Calculated properties

compound & method & remark & thermochemical threshold at 0 K [eV] \\
\hline
the gas-phase dissociative electron attachment e⁻ + RhCp(PH3) → Rh(PH3) + Cp⁻ & ωB97M-V//ωB97X-D3(BJ) & not checked against measurements; a ground state's spin is unsure & 1.00 \\
loss of Br⁻ from TaClBr2 on gas-phase electron attachment to leave neutral TaClBr & PBE0-D3(BJ)//ωB97X-D3(BJ) & not checked against measurements; a ground state's spin is unsure & 0.81 \\
reaction SeO2Br(g) + e⁻ → SeO2⁺(g) + Br(g) + 2e⁻ & PBE0-D3(BJ)//ωB97X-D3(BJ) & not checked against measurements & 11.96 \\
gas-phase dissociative electron attachment e⁻ + Zr(MeCp)2Me → Zr(MeCp)Me⁻ + MeCp & PBE0-D3(BJ)//ωB97X-D3(BJ) & not checked against measurements; a ground state's spin is unsure & 4.06 \\